At the DFT-PBEsol level, neutral antisite Ba on the As sublattice in cubic Ba₂As [#225] (24-atom host supercell) shows a density of electronic states g(E) within roughly 0.4 eV on either side of the Fermi level of 0.901 states/eV per atom.
According to DFT-r2SCAN, hexagonal Mg₂Ni₃In [#194] has a density of electronic states g(E) within roughly 0.4 eV on either side of the Fermi level of 0.647 states/eV per atom.